r²SCAN run on orthorhombic SrHfO₃ (strontium hafnium oxide) (space group Imma), constrained to the SrPtO₃ lattice finished: lowest optical phonon at the zone centre (negative if imaginary) = 107.4 cm⁻¹
r²SCAN+rVV10 run on monoclinic C₃IN (space group P2₁/m), at 3 gigapascals finished: calculated smallest direct gap = 3.062 eV
HSE run on monoclinic RbCdClBr₂ (space group P2₁/m), -1.5% isotropic strain within the (001) plane finished: calculated smallest direct gap = 4.346 eV
GGA-PBEsol run on triclinic FrRuCl₄F₂ (space group P-1) (remark: not the ground state; doubtful) finished: volume = 25.7 Å³/atom